compound, symmetry, case, functional, result
BiGaO3, C2/m, -, DFT (PBE), average distance from the Bi site to its 6 nearest neighbors 2.462 Å
rock-salt scandium nitride, Fm-3m, +2% biaxial strain in the (111) plane, DFT (PBEsol), strain energy 13.32 meV per atom; average in-plane stress (tensile positive) 9.223 GPa
BaO6SrZr2, Pmm2, -, vdW-DF, me* 0.58 m0
CoGe2Pd3Si2, Pm, -, DFT (PBEsol), V/N 14.3 Å3/atom